Crystal; System; Functional; Bader charge of As (one atom 3.9 Å from the defect's centre) [e]; Bader charge of Ga (mean over 2 atoms 4.2 Å from the defect's centre) [e]; Bader charge of As (one atom 4.3 Å from the defect's centre) [e]; Bader charge of As (mean over 2 atoms 4.5 Å from the defect's centre) [e]
zinc-blende gallium arsenide; gallium-hydrogen pair (Ga_As–Hᵢ), q = -1; DFT (r2SCAN); -0.66; 0.67; -0.67; -0.67